## ordered Hf0.5Zr0.5N (P-6m2), biaxial ε∥ = -2.4%, (0001) plane
PBEsol results
cell length a: 3.066 Å
cell length c: 5.485 Å
density ρ: 11.07 g cm⁻³
average nearest-neighbor distance ⟨dNN⟩: 2.232 Å
shortest Hf–neighbor distance in the first coordination shell: 2.225 Å
longest Hf–X distance (X = first-shell neighbor): 2.225 Å

## TiMn4Fe3O12 (Im-3)
PBE+U results
net magnetization: 1.30 Bohr magnetons per atom

## ordered Sn0.5Ge0.5Se, two-dimensional (2D) nanosheet, uniaxial Δa/a0 = -1%, with a the shortest lattice vector
LDA results
remark: doubtful
electron affinity (EA): 3.90 eV

## Ga3Al3AsSb5 (P3m1)
LDA results
formation enthalpy: -0.14 eV atom⁻¹

## ScRuB (P-62m)
PET-MAD-S 1.6 (machine-learned potential) results
bulk elastic modulus: 180 GPa

## In3As2Sb (Imm2)
PET-OMat-S (machine-learned potential) results
bulk elastic modulus: 43 GPa

## Ni4InGaSn2 (Pmmm)
PET-OMat-S (machine-learned potential) results
lowest q = 0 optical phonon frequency ν_opt (minus sign if imaginary): 41.50 cm⁻¹

## ordered Sn0.5Si0.5O2 (I4_1md), biaxial ε∥ = -1.2%, (001) plane
r2SCAN results
average electron effective mass: 0.31 m_0

## Sr2HfZrO6 (Pmma)
PBEsol results
energy relative to the ordered C2/m structure: 0.342 meV atom⁻¹

## LiBO2 (P21/c)
PBE+D3(BJ) results
average electron effective mass: 0.63 m_0

## Ru2CoNi (P4/mmm)
LDA results
net magnetization: 0.33 Bohr magnetons per atom

## NaTaN2 (R-3m), biaxial ε∥ = +3%, (0001) plane
r2SCAN results
strain energy Es: 32.50 meV atom⁻¹
half-trace of the in-plane stress tensor (compression negative): 13.82 GPa

## CaCo2S4 (Fd-3m)
PBEsol+U results
calculated bandgap: 1.34 eV

## HfReSe4 (P2/m)
PBE+D3(BJ) results
cell volume per atom: 20.9 A^3/atom

## Nb2W2S7Se (Pm), -3.6% strain applied along the [100] axis
PBE+D3(BJ) results
strain energy Es: 14.37 meV atom⁻¹
uniaxial stress σ (positive in tension): -7.189 GPa

## TaPF (P3m1), +2% strain applied along the [1-100] axis
PBE+D3(BJ) results
cell volume per atom: 16.6 A^3/atom

## Li2TaAsO6 (R3), biaxial ε∥ = +1.2%, (0001) plane
PBE results
cell volume per atom: 10.0 A^3/atom

## Nb2O5 (Pbam), +1.5% biaxial strain in the (001) plane, other dimensions held
PBE results
average nearest-neighbor distance ⟨dNN⟩: 1.856 Å
shortest Nb–neighbor distance in the first coordination shell: 1.801 Å
longest Nb–X distance (X = first-shell neighbor): 2.132 Å

## cesium manganese iodide (P6_3/mmc)
PBEsol results
net magnetization: 0.00 Bohr magnetons per atom

## hexagonal GeSb4Te7 (P-3m1), -1% biaxial strain in the (0001) plane
rVV10 results
relative change in the (0001) interplanar spacing: 1.103 %

## YScAl4N6 (Cm), biaxial ε∥ = -0.75%, (001) plane
r2SCAN results
cell volume per atom: 10.1 A^3/atom

## WRu3 (Pm-3m)
PBEsol results
elastic tensor component C44: 248.6 GPa
isotropic Poisson ratio (VRH): 0.268
longitudinal sound speed in the polycrystalline material: 6.393 km/s
aggregate shear-wave velocity VS: 3.600 km/s
elastic Debye temperature θD: 495.7 K

## Fe2Co2Pd (I4mm), biaxial ε∥ = +2.25%, (100) plane
EAM (force field) results
strain energy Es: 4.375 meV atom⁻¹
half-trace of the in-plane stress tensor (compression negative): 2.676 GPa

## FeNiB (Fmmm), biaxial ε∥ = -2%, (010) plane
WC results
density of states N(E) averaged over approximately EF ± 0.2 eV: 0.832 states/eV per atom
spin polarization ratio near the Fermi energy: -10.00 %
maximum local spin moment: 1.675 Bohr magnetons